Computed values

1. isolated slab with 7 metal-atom layers built from bulk ferroelectric Pca21 HfO$_{2}$ in the (011) orientation, polar c axis, bare surfaces: r2SCAN+rVV10 (remark: not checked against measurements; it may have no barrier to the lower form; only metastable) effective coordination number (ECN) in cation layer 7, counting from the positively polarised face 5.3
2. isolated slab with 8 metal-atom layers built from bulk ferroelectric Pca21 ZrO$_{2}$ in the (101) orientation, polar c axis, OH⁻ groups added to the positive face and H⁺ ions to the negative face, 2 of each per 37 Å² surface cell: r2SCAN+rVV10 (remark: not checked against measurements; it may have no barrier to the lower form; only metastable) effective coordination number (ECN) in cation layer 7, counting from the positively polarised face 6.2, effective coordination number (ECN) in cation layer 8, counting from the positively polarised face 5.2
3. a free-standing (011) film of 8 cation layers cut from polar orthorhombic (Pca21) Hf0.5Zr0.5O2, polar axis c, Hf and Zr in alternate planes, with 1 × (Cl⁻ added on the positive face and H⁺ added on the negative face) per 37 Å² cell: r2SCAN+rVV10 (remark: not checked against measurements) effective coordination number (ECN) in cation layer 7, counting from the positively polarised face 6.8, effective coordination number (ECN) in cation layer 8, counting from the positively polarised face 5.3